Calculated properties

(110)-oriented cubic BN surface (F-43m), slab thickness = 5.1 Å
functional: PBE
E<sub>surf</sub>: 2.67 J/m2

(111)-oriented cubic Rb<sub>2</sub>SbCl<sub>6</sub> surface (Fm-3m), slab thickness = 11.7 Å
functional: PBEsol
E<sub>surf</sub>: 0.06 J/m2

(11-20)-oriented rhombohedral BiP surface (R3m), slab thickness = 6.1 Å
functional: PBE
remark: doubtful: it includes the strain energy of another functional's geometry
E<sub>surf</sub>: 0.49 J/m2

TaP (P-6m2), (11-20) surface, 8.2 Å film
functional: PET-OMAD-S (machine-learned potential)
E<sub>surf</sub>: 2.60 J/m2